Simulation summary

Calculations on an O atom (bonded to 1 In and 3 Zn; 3.63 Å from the defect) at interstitial H (charge -1; as a hydroxyl; nearest metals Zn at 2.4 Å, Zn at 2.4 Å, Zn at 2.5 Å, Zn at 2.6 Å and Zn at 2.6 Å) in amorphous In-Zn-O with In:Zn = 1:5 with LAK on r2SCAN geometries (remark: such values missed their lab check; a learned potential made the glass; it may ionize in a larger cell; metals trap two of the electrons, and in HSE06 such forms are almost never as stable as charge +1; includes a lasting rearrangement of the glass) yield a quadrupole coupling C_Q of ¹⁷O of -2.32 MHz.

Calculations on an O atom (bonded to 3 In and 1 Zn; 3.08 Å from the defect) at an O vacancy with one H 4.0 Å away (charge +1; as H on metal; the missing O was bonded to 1 In and 2 Zn; the metals nearest to the vacant site are Zn at 1.8 Å, In at 2.2 Å, Zn at 2.3 Å, In at 2.8 Å and Ga at 3.1 Å) in amorphous InGaZnO<sub>4</sub> generated with a cooling rate of 270 K/ps with HSE06 on r2SCAN geometries (remark: such values missed their lab check; a learned potential made the glass; includes a lasting rearrangement of the glass; the sign means little, as η is near 1) yield a quadrupole coupling C_Q of ¹⁷O of -2.08 MHz.

With LAK on r2SCAN geometries, we obtain for an O atom (bonded to 1 In and 2 Zn; 3.53 Å from the defect) at interstitial H (charge -1; as a hydroxyl; nearest metals Zn at 2.5 Å, Zn at 2.6 Å, Ga at 2.6 Å, Zn at 2.7 Å and Zn at 3.0 Å) in amorphous multicomponent oxide with In, Ga and Zn cations in a mole ratio of 5:1:6 (remark: such values missed their lab check; a learned potential made the glass; it may ionize in a larger cell; metals trap two of the electrons, and in HSE06 such forms are almost never as stable as charge +1; includes a lasting rearrangement of the glass) a quadrupole coupling C_Q of ¹⁷O of 4.49 MHz.

Calculations on the reaction Al(N(CH3)2)3I* → Al(N(CH3)2)3* + I* on Al/Cu-terminated θ-CuAl2(101) with rev-vdW-DF2 (remark: this method missed its lab check) yield an activation barrier from the adsorbed reactant of 0.56 eV.

Calculations on the hydrogen interstitial adjacent to a vacancy (H<sub>i</sub>–V<sub>Ge</sub>) in germanium-I (energetically preferred configuration in each charge state) with DD-r2SCAN (remark: the spin is unsure) yield a relaxation volume (charge -1, Fermi level at the valence band top) of -8.8 Å³, a relaxation volume (charge -1, Fermi level at the conduction band bottom) of -16.6 Å³, a slope of the formation energy with tensile biaxial strain in the (001) plane (charge -1, Fermi level at the valence band top) of 53 meV/%, a slope of the formation energy with tensile strain under uniaxial stress along [110] (charge -1, Fermi level at the valence band top, minimum over orientations) of -1 meV/% and a slope of the formation energy with tensile strain under uniaxial stress along [110] (charge -1, Fermi level at the valence band top, maximum over orientations) of 53 meV/%.

Calculations on antipolar orthorhombic (Pbca) Hf0.5Zr0.5O2 with Sr on 3.12% of the cation sites and W on 3.12% of the cation sites (stress-free, one quasi-random Hf15Zr15SrWO64 cell) with LDA (remark: not checked against measurements) yield an energy relative to the polar Pca21 phase of -18.3 meV per formula unit.

Calculations on Al on C's site in 4H-SiC (space group P63mc) (4H polytype, hexagonal (h) C site, charge +3, 2 unpaired electrons, Al relaxed off the site, like an interstitial beside a vacancy, no free-carrier scattering, averaged over directions) with r2SCAN + T-matrix and Boltzmann transport (remark: this method missed its lab check on dopants that give free carriers; the defect's scattering is probably a little low; leaves out scattering by the defect's spin or reorientation) yield a threshold defect concentration (lowering the lattice thermal conductivity at 300 K by 10%) of 1.8e+18 cm⁻³ and a threshold defect concentration (lowering the lattice thermal conductivity at 300 K by 50%) of 3.8e+19 cm⁻³.

With r2SCAN ΔSCF on r2SCAN+rVV10 geometries, we obtain for a C atom (bonded to 2 C and O, and to Al of the surface) of intact adsorbed hexafluoroacetylacetone (enol) on bare Al(111) (coverage 0.91 per nm²) (remark: its lab check passed, but had no case like this) a core-level C 1s binding energy (from the Fermi level, calibrated to one measured line) of 286.18 eV.